formula & space group & case & theory & remark & result \\
\hline
AuAl2 & Fm-3m & Ga migration by the vacancy mechanism, on Al's site, paired with a vacancy of Al & PBEsol on r2SCAN geometries & not checked against measurements; activation energies built on it missed their lab check & migration energy for three-dimensional diffusion 0.97 eV; highest saddle-point energy for solute jumps, relative to the most stable solute–vacancy pair 0.76 eV \\
diffusion of the interstitial C along the coincidence interface of C54 TiSi2(001) with Ta-terminated WC-type TaN(0001) & - & matched at 7:19 surface cells, rotated by 4.2°, TaN strained by -1.2% and -1.8%, with a the shortest axis and c the longest & RPBE & the same calculation in r2SCAN missed its lab check; an idealized interface; not relaxed in its magnetic state & barrier height for diffusive migration along [110] 1.71 eV; activation energy for in-plane migration normal to [110] 1.71 eV; lowest activation energy for migration along the boundary minus that in the bulk 0.88 eV; migration barrier in the easiest direction minus the bulk's, plus the segregation energy -1.26 eV \\
zinc-blende ZnS & - & migration of the Mg$_\text{Zn}$–V$_\text{Zn}$ pair, path: the lowest for long-range travel, charge -2 & DFT-r2SCAN & not checked against measurements & migration barrier 1.32 eV \\
NbB$_2$ & P6/mmm, No. 191 & tin diffusing interstitially & DFT-r2SCAN & not checked against measurements; the ideal crystal is unstable in this method & barrier to migration parallel to the (001) plane 2.19 eV; upper bound on the 3D migration barrier 4.91 eV; highest saddle-point energy along the Sn diffusion path relative to bulk Sn 15.07 eV; energy of the true interstitial relative to the lowest-energy configuration, in which it occupies a host site 0.64 eV; activation energy for migration as a true interstitial, with no stop on a host atom's site 4.34 eV \\
migration of the complex of substitutional Zr and a vacancy on Ru sites along the Σ3 (112) symmetric tilt grain boundary about [1-10] in CsCl-structured RuAl & - & - & DFT-PBEsol & not checked against measurements; a path might leave an antisite behind & barrier height for diffusive migration along [1-10] 2.77 eV; barrier height for diffusive migration along [11-1] 3.96 eV; lowest activation energy for migration along the boundary minus that in the bulk 0.23 eV; migration barrier in the easiest direction minus the bulk's, plus the segregation energy -0.98 eV \\
RhSi & Pnma, No. 62 & vacancy-assisted titanium migration, at a Rh lattice site with a paired Rh vacancy, cell axes ordered b < a < c & PBEsol on r2SCAN geometries & not checked against measurements; an upper bound; activation energies built on it missed their lab check & energy barrier for migration parallel to [010] 3.05 eV; upper bound on E$_m$ for in-plane migration in (001) 3.05 eV; upper bound on the 3D migration barrier 3.26 eV; highest saddle-point energy for solute jumps, relative to the most stable solute–vacancy pair 3.19 eV \\
TiSi & Pnma & Al migration by the vacancy mechanism, on Si's site, paired with a vacancy of Si, axes b < c < a & PBEsol on r2SCAN geometries & not checked against measurements; activation energies built on it missed their lab check & energy barrier for migration parallel to [100] 2.90 eV; upper bound on the 3D migration barrier 3.04 eV; highest saddle-point energy for solute jumps, relative to the most stable solute–vacancy pair 2.85 eV \\
diffusion of the interstitial F in bulk Al3Sc & - & - & DFT-PBEsol & the same calculation in r2SCAN missed its lab check & migration energy 0.50 eV \\
θ-TaN & P-6m2 & Re migration by the vacancy mechanism, path: the lowest for long-range travel within one plane, on Ta's site, paired with a vacancy of Ta & RPBE & not checked against measurements & migration barrier 3.35 eV \\
zinc-blende GaP & - & migration of the Hf$_\text{Ga}$–V$_\text{Ga}$ pair, path: the lowest for long-range travel, charge -2 & DFT-r2SCAN & not checked against measurements & migration barrier 2.13 eV \\
Pd$_2$Si & P-62m, No. 189 & cobalt diffusing interstitially & optB86b-vdW on r2SCAN geometries & not checked against measurements; the whole cell distorts, so it may depend on the cell's size & migration energy for three-dimensional diffusion 1.67 eV; highest saddle-point energy along the Co diffusion path relative to bulk Co 2.84 eV \\
ZrN & Fm-3m, No. 225 & osmium diffusing interstitially & PBEsol on r2SCAN geometries & not checked against measurements & migration energy for three-dimensional diffusion 0.56 eV; highest saddle-point energy along the Os diffusion path relative to bulk Os 10.68 eV; energy of the true interstitial relative to the lowest-energy configuration, in which it occupies a host site 0.00 eV; activation energy for migration as a true interstitial, with no stop on a host atom's site 0.56 eV \\